First-principles data

r²SCAN molecular dynamics run on Al2O3, recoiling Al atom, corundum structure, bonded to 6 O, 190-atom cell at 0 K, kicked about 3° off [10-10], 37° from pointing at a bonded neighbour, on a line that passes 0.6 Å from the Al atom 2.7 Å ahead finished: greatest kinetic energy of any other atom (after a recoil of 11.9 eV) = 1.8 eV, greatest kinetic energy of any other atom (after a recoil of 17.2 eV) = 3.2 eV, greatest kinetic energy of any other atom (after a recoil of 20.6 eV) = 4.3 eV, greatest kinetic energy of any other atom (after a recoil of 24.8 eV) = 5.7 eV, greatest kinetic energy of any other atom (after a recoil of 29.7 eV) = 7.6 eV, greatest kinetic energy of any other atom (after a recoil of 35.7 eV) = 10.2 eV